Compound & Space group & System & Functional & Remark & Transition level above the valence band top at -2% biaxial strain in the (001) plane in the most favourable orientation (0/-1) [eV] \\
\hline
zinc-blende GaAs & F-43m & Sn on Ga's site next to a vacancy of Ga, in its lowest form at each charge & HSE & it may have changed its form & 0.217 \\